| crystal | case | theory | remark | ε(+2/0) − E_VBM, 4H-SiC [eV] |
|---|---|---|---|---|
| P on Si's site with added H near the interface of SiO2 on the polar faces of 4H-SiC | 5.8 Å into the 4H-SiC from interface 1, the Si face, (0001), of 4H-SiC against SiO2 | r²SCAN | one site in one model; the passivant doesn't stay bonded at the defect; the same calculation in HSE06 missed its lab check | 1.00 |